Calculated properties

When a sheet of Sn2PtSe6 (P-31m) (2 layers) is calculated with vdW-DF2, the CBM depth below vacuum is 5.0 eV.

We ran LDA on a Sn dopant on a P site (next to 4 Ga) in Ga4Al2N3P3 (P2, #3) (on 1 of 6 sublattice sites) (remark: doubtful: it includes the strain energy of another functional's geometry) and found that its substitutional energy is 2.6 eV.

When the (101) facet of ZrNb2N (P4/nmm, #129) (thickness t = 9.4 Å) is calculated with MACE-MPA-0 (machine-learned potential), the surface energy is 2.3 J/m^2.

We ran r²SCAN on a neutral S vacancy defect (next to 6 Ba) in Ba3SnS4 (Pmm2, #25) (simulation box of 32 atoms) (remark: doubtful: the moment doesn't fit the electron count, so bands are partly filled on this k-mesh) and found that its total spin magnetic moment of the cell is 0.953 Bohr magnetons and its largest on-site spin moment is 0.025 Bohr magnetons.

When a 2D sheet of BiSb2GaSe6 is calculated with PBEsol, the lattice parameter along the a axis is 4.005 Å, the unit-cell parameter b is 6.790 Å and the thickness between the outermost atoms is 7.174 Å.

We ran HSE06 on Hf7CrZn4N4 (Cm, #8) and found that its largest on-site spin moment is 2.642 Bohr magnetons.

When a neutral Se vacancy defect (next to 3 Sn) in TaSn3S4Se4 (P2/m, #10) (24-atom host supercell, chemical potentials taken from the elemental phases) is calculated with SOGGA (remark: doubtful: it includes the strain energy of another functional's geometry), the ΔE_f is 1.6 eV.

When a Ru dopant on a Mg site in rocksaline MgMoN2 (on 1 of 8 sublattice sites) is calculated with MACE-MPA-0+D3(BJ) (machine-learned potential), the substitutional energy is 3.7 eV.